Simulation summary

the gas-phase dissociation Si(CF3)F2 → SiF2 + CF3 by r²SCAN-D4//ωB97X-D3(BJ) (remark: not checked against measurements) → bond strength (BDE, 0 K) 1.56 eV
the gas-phase dissociation PCl2(OiPr) → PCl(OiPr) + Cl by B2GP-PLYP-D3(BJ)//ωB97X-D3(BJ) (remark: not checked against measurements) → bond strength (BDE, 0 K) 3.50 eV
gas-phase dissociation Si(SiMe3)Cl2 → SiCl2 + SiMe3 by PBE0-D3(BJ)//ωB97X-D3(BJ) (remark: not checked against measurements) → bond strength (BDE, 0 K) 1.94 eV
gas-phase dissociation SeCl(SMe) → SeCl + SMe by ωB97M-V//ωB97X-D3(BJ) (remark: not checked against measurements) → bond strength (BDE, 0 K) 2.39 eV